DFT results

| Crystal | Space group | Case | Method | Theoretical VBM–CBM gap [eV] |
|---|---|---|---|---|
| TaNiAl2 | P4/mmm | - | TASK | 0.0 |
| La3V2N6(101) surface | I4/mmm | 7.6 Å film | DFT-PBEsol | 0.0 |